First-principles data

| Formula | System | Method | Remark | Lower limit of log10 r_uptake(Ru(0001)) − log10 r_uptake(Ta2O5) at 150 °C | Lower limit of log10 r_uptake(Ru(0001)) − log10 r_uptake(Ta2O5) at 250 °C | Lower limit of log10 r_uptake(Ru(0001)) − log10 r_uptake(Ta2O5) at 350 °C | Maximum log10 ratio of uptake rates, Ru(0001) over Ta2O5, at 150 °C (upper bound) | Maximum log10 ratio of uptake rates, Ru(0001) over Ta2O5, at 250 °C (upper bound) | Maximum log10 ratio of uptake rates, Ru(0001) over Ta2O5, at 350 °C (upper bound) |
|---|---|---|---|---|---|---|---|---|---|
| bare Ru(0001) vs. a-Ta2O5 (4.7 OH/nm²) | initial uptake of tricarbonyl(trimethylenemethane)ruthenium with no inhibitor, precursor supplied at 10 Pa | transition-state theory on rev-vdW-DF2//r²SCAN+rVV10 (no better than guessing on published processes) | this method missed its lab check on sticking probabilities; first steps on ideal surfaces, not a film's selectivity; one patch of a glass that a learned potential made; the limits are for a further step that takes 1 s or no time; the slab has a lower form; this approach missed its lab check on selectivity; uptake on Ru(0001) may be too high; uptake on Ta2O5 may be too low | 8.4 | 7.7 | 7.2 | 11.5 | 12.8 | 12.6 |